Simulation summary

CoGe [F-43m] by PBEsol => ΔE_f 0.5 eV per atom
monoclinic Pb₂RuSnO₆ [C2/m] by PBEsol => ΔE_f -1.2 eV per atom
tetragonal PtCuAl₂ [P4mm] by revTPSS (remark: doubtful: it includes the strain energy of another functional's geometry) => ΔE_f -0.4 eV per atom
tetragonal ZrMoTe₈ [P422] by LDA (remark: doubtful: it includes the strain energy of another functional's geometry) => ΔE_f -0.3 eV per atom